First-principles data

According to r2SCAN, K$_3$(B$_{12}$H$_{12}$)Br (R$\bar{3}$m) has a formation energy of -0.52 eV per atom.
According to r2SCAN, Zr6In5Sn (Immm) has a formation energy of -0.44 eV per atom.
At the r2SCAN+U level, Na$_2$SrVO(PO$_4$)$_2$ (Pnma) shows a formation energy of -2.75 eV per atom.
According to r2SCAN+U, magnesium manganese molybdenum oxide (Mg$_2$MnMoO$_6$) (P1) has a formation energy of -2.41 eV per atom.
According to r2SCAN, Ti$_3$PdPtIn$_3$ intermetallic (P$\bar{6}$) has a formation energy of -0.55 eV per atom.
According to r2SCAN, copper indium zirconium sulfide (CuInZrS$_3$) (P2$_1$/m) has a formation energy of -1.09 eV per atom.
At the r2SCAN level, RhCu$_5$Au$_2$ intermetallic (I4/mmm) shows a formation energy of -0.01 eV per atom.
At the r2SCAN+rVV10 level, Ba2TeSe2 (I4/mmm) shows a formation energy of -1.89 eV per atom.
At the r2SCAN+U+rVV10 level, RbCu2HfCl8 (P-1) shows a formation energy of -1.55 eV per atom.
At the r2SCAN level, MnB$_4$ (manganese tetraboride) (Immm) shows a formation energy of -0.22 eV per atom.
At the r2SCAN level, FePd9Ga2 (P4/mmm) shows a formation energy of -0.35 eV per atom.
According to r2SCAN+rVV10, Ta$_2$OTe$_4$Br$_{10}$ (P$\bar{1}$) has a formation energy of -0.92 eV per atom.
At the r2SCAN+rVV10 level, calcium gold antimonide (Ca$_2$Au$_2$Sb) (Immm) shows a formation energy of -0.82 eV per atom.
At the r2SCAN level, PdAgAu intermetallic (I4mm) shows a formation energy of -0.10 eV per atom.
At the r2SCAN level, lithium tungsten arsenide (Li$_6$WAs$_4$) (P6$_3$mc) shows a formation energy of -0.64 eV per atom.
According to r2SCAN, Sr$_2$Pd$_4$Zn$_5$ intermetallic (Fmmm) has a formation energy of -0.56 eV per atom.